First-principles data

## RuO2 [P42/mnm], Ar migration by the interstitial mechanism, in the fastest direction, along [001]
RPBE + harmonic transition-state theory on rescaled r²SCAN geometries and vibrations results
remark: not checked against measurements; run without spin, though r2SCAN would give the crystal moments; the small cell strains the interstitial, raising its energy; most of the impurity would be trapped at vacancies, so a measured diffusivity would be lower; reaching this path from the most stable site may cost more
log10 of the diffusion coefficient in m²/s at 100 °C: -22.5
log10 of the diffusion coefficient in m²/s at 400 °C: -15.9
log10 of the diffusion coefficient in m²/s at 800 °C: -12.9
apparent activation energy of the diffusion coefficient at 400 °C: 1.09 eV
common logarithm of the diffusion frequency factor D₀ in m²/s at 400 °C: -7.7

## amorphous oxide of Ga and Zn in the atomic ratio 1:1, Zn atom (bonded to 4 O; 3.65 Å from the defect) at an O vacancy holding two H (charge +2; as one H on metal and a hydroxyl; the missing O was bonded to 2 Ga and 1 Zn; nearest metals Ga at 1.7 Å, Ga at 1.9 Å, Zn at 2.3 Å, Zn at 2.7 Å and Ga at 3.4 Å)
DFT-r2SCAN results
remark: not checked against measurements; a learned potential made the glass; without the cell's charged background, about 0.2 eV higher per unit of positive charge; with the core hole its sign may differ
initial-state Zn 1s core-level binding energy shift relative to the Zn average in the defect-free film: -0.21 eV
initial-state Zn 1s core-level binding energy shift relative to the same atom in the defect-free structure: 0.01 eV

## adsorbed tungsten cluster of 5 atoms on clean monoclinic WO₃(001), unreacted adsorbed state
rev-vdW-DF2 results
remark: the same calculation in r2SCAN+rVV10 missed its lab check; an atom lies within the surface; may include a change of the surface itself; the flat form isn't level
total energy difference, heaped or upright configuration minus flat-lying configuration: -1.93 eV

## amorphous Si₃N₄ surface bearing 4.3 F nm⁻² and 4.3 NH nm⁻², C atom (in C2H3O2; bonded to 2 O and C) of reacted acetic acid (split into C2H3O2 (on Si) and H (on N)), adsorbate coverage of 0.86 per nm²
r²SCAN on r²SCAN+rVV10 geometries results
remark: one small patch, and a learned potential made the glass; the surface is metastable, as it has a lower form; other products may be lower
Bader effective charge of carbon in the ground state: 1.61 e

## low-cristobalite SiO₂(101) with 4.9 single silanol groups per square nanometre, reaction O-Co(C5H5)* + iPrOH → O-Co(OiPr)* + CpH (co-reactant's ligand exchange; following O-H* + CoCp2 → O-Co(C5H5)* + CpH; the grafted Co is bonded to one O and one OH of the surface), 1.63 nm² supercell
r²SCAN+rVV10 results
remark: this method missed its lab check on barriers; a second program differs on some of this step's energies; the reference surface isn't in its lowest form; the reference surface relaxed to a lower form
surface reaction barrier from the adsorbed reactant, E_act: 1.06 eV
apparent activation energy (TS relative to the separated reactants): 0.04 eV
reverse barrier relative to an intermediate state: 0.71 eV
overall barrier height, largest energy difference between any state and a later, higher one, counting desorption: 1.47 eV

## monoclinic zirconia, C-Ge pair (CO–GeZr), charge +1, spin 1/2, on the O site with 4 Zr at a mean 2.21 Å, about C1 symmetry, nucleus: O with 3 Zr at 2.01 to 2.16 Å, 3.11 Å from the atom with the most spin
r²SCAN on HSE06 geometries results
remark: this charge is never the stable one
atomic spin population (Voronoi partitioning): 0.017 electrons

## amorphous Al₂O₃ on an amorphous InGaZn₄O₇ substrate, O atom (bonded to 1 O at 1.46 Å, 1 Zn at 2.02 Å and 1 In at 2.17 Å; bonded to the added O; 0.6 Å into the amorphous InGaZn4O7 from the interface) at interstitial O (charge 0; 0.3 Å into the amorphous Al2O3 from the interface) in a stack
HSE06 ΔSCF results
remark: atoms' shifts narrowly missed their lab check; one small model of the interface
O 1s core-level shift with respect to the mean binding energy in the interior of a-InGaZn₄O₇ without the defect: 2.35 eV

## tetragonal zirconium silicate (ZrSiO₄) [I4₁/amd, No. 141], substitutional P impurity at the Si site (PSi), spin magnetic moments of 0 and 1 μB in charge states +1 and 0, respectively
DFT-r2SCAN results
remark: one charge is never the lowest (negative U); such energies were too low in their lab check
Franck-Condon photoionization energy for electron release from charge 0: 0.54 eV
classical (Franck-Condon) emission energy for radiative hole capture at charge 0: 4.69 eV

## reaction Al(CH3CH(CH2)CH3)3(g) + RuCp2(g) → RuAl(s) + 23/8 CH3C(CH2)CH3(g) + 7/2 CH3CCH(g)
rev-vdW-DF2 results
remark: this method missed its lab check, putting depositions too far uphill
electronic energy of reaction: 5.38 eV
reaction free energy at 200 °C with each gas at 1 bar: 1.14 eV
reaction free energy at 300 °C with each gas at 1 bar: 0.33 eV
reaction free energy at 400 °C with each gas at 1 bar: -0.47 eV

## CaTiO₃ (perovskite, 8 f.u. cell, 6 Pb in place of Ca), one quasi-random cell, stress-free, space group Pmm2, pseudocubic axes a ≤ b ≤ c, single domain at 0 K and fixed strain
DFT-PBEsol results
remark: the same calculation in r2SCAN+rVV10 missed its lab check; functionals give different forms of the perovskite cell; the cell is polar, so this may be a frozen ferroelectric's response; r2SCAN+rVV10 overestimates undoped CaTiO3's permittivity
dielectric constant along b between fields of ±1 MV/cm: 50.0
induced dielectric polarization P_ind (E ∥ b, 1 MV/cm): 4.34 μC/cm²
stored energy density U under an electric field of 1 MV/cm along b: 2.16 J/cm³

## substitutional Ga on the Si site near the interface of Si₃N₄ on the polar faces of Al₀.₂₅Ga₀.₇₅N, interface 1, a-Si₃N₄ on the metal face of Al₀.₂₅Ga₀.₇₅N(0001), 5.6 Å into the Si₃N₄, site coordinated by 4 N
DFT-HSE06 results
remark: one site in one model; includes a wider rearrangement of the stack; involves a charge at which the stack's own anions bond to each other; this method missed its lab check
U_eff = E(q+1) + E(q−1) − 2E(q) at q = 0: 0.16 eV

## alpha-gallium nitride, As-Mn pair (AsN–MnGa), charge +1, spin 3/2, about Cs symmetry, nucleus: Ga with 4 N at 1.94 to 1.98 Å, 3.29 Å from the atom with the most spin, mean of 2 alike
r²SCAN on HSE06 geometries results
remark: the isotropic part lacks core polarization; in a test radical the isotropic part was over 25% off the all-electron value
A_iso(⁶⁹Ga): 33.9 MHz
axial hyperfine coupling constant b of ⁶⁹Ga (with A∥ = a + 2b): 1.83 MHz

## deprotonation of [Cr(C₂H₃O₂)(H₂O)₅]²⁺ in water to give [Cr(C₂H₃O₂)(OH)(H₂O)₄]⁺ and H⁺, ligand, in any protonation state: acetate
PBE0-D3(BJ)/SMD//B3LYP-D4 with 12 explicit outer waters results
remark: the same calculation in ωB97M-V/SMD missed its lab check; the method's mean absolute error on like measurements is 2.2 log units
acid dissociation constant (pKa) at 25 °C: 2.2

## GeSe in non-crystalline form, one Ar atom, solute at rest in its lowest-energy site in one amorphous cell, centred 2.74 Å from the nearest atom of the solute-free host, minimum solute–host separation r(Ar–Se) = 3.34 Å
r²SCAN+rVV10 results
remark: a learned potential made the glass
harmonic wavenumber ν̃ of the highest-frequency guest mode in a rigid glass matrix: 130 cm⁻¹
2nd highest guest harmonic frequency in the frozen-host approximation: 100 cm⁻¹
ω_harm of the guest (3rd highest mode, fixed host): 90 cm⁻¹

## clean (10-10)-oriented AlN surface, Al atom (bonded to 2 C, and to N of the surface) of intact adsorbed AlEt3, adsorbate coverage of 1.08 per nm²
r²SCAN ΔSCF on r²SCAN+rVV10 geometries results
remark: its lab check passed, but had no case like this; partly dissociated, with a bond stretched by over 18%; its calibration, in a metal, may not carry over; at best metastable, as a reacted form is lower
Al 2p3/2 BE (vs. E_vac of the adsorbate-free surface, one-point calibration to experiment): 78.17 eV

## HCHO adsorbed on N-terminated ε-TaN(10-11)
detailed balance with unit sticking on RPBE//rev-vdW-DF2 results
remark: the same calculation in rev-vdW-DF2 missed its lab check on binding energies
log10(k_des/s⁻¹) at 200 °C: -7.3
log10(k_des/s⁻¹) at 300 °C: -3.0
log10(k_des/s⁻¹) at 400 °C: 0.0